{"compound": "(100)-oriented IrRh₃ surface", "space_group": "I4/mmm", "system": "5.7 Å thick layer", "method": "r2SCAN+SOC", "calculated bandgap [eV]": 0.00}
{"compound": "Ag8In", "space_group": "I4/mmm", "system": "(100) surface, 13.0 Å film", "method": "vdW-DF2", "calculated bandgap [eV]": 0.00}
{"compound": "CaLaS2", "space_group": "P4/mmm", "method": "HISS+SOC", "calculated bandgap [eV]": 0.00}
{"compound": "Fe₂Al", "space_group": "I4/mmm", "method": "HISS", "calculated bandgap [eV]": 0.00}